Calculated properties

[DFT (r2SCAN)] gallium(III) arsenide (GaAs) in #216, Ga-site Zn at the Ga core of the 90° Lomer dislocation, Burgers vector 1/2⟨110⟩, line along ⟨110⟩, glide plane (001), core structure: 5/7 ring, one defect per 16.0 Å of line (remark: the crystal between the cell's cores is strongly sheared): nearest-neighbor distance of Zn in bulk, q = -1 = 2.43 Å, Löwdin atomic charge on Zn in the bulk (q = -1) = 1.26 e
[DFT (r2SCAN)] AlP in F-43m, interstitial Zn at the Al core of the 30° Shockley partial, Burgers vector 1/6⟨112⟩, line along ⟨110⟩, glide plane (111), core structure: glide set, with its core atoms paired along the line, one defect per 15.5 Å of line: nearest-neighbor distance of Zn at the dislocation core, charge state +2 = 2.56 Å, net atomic charge of Zn at the dislocation core from Löwdin population analysis, charge state +2 = 1.27 e, core-centre distance of the minimum-energy site, charge +2 = 0.7 Å, percentage excess in Voronoi volume, in the pristine core, at its preferred site in charge state +2 = 3.3 %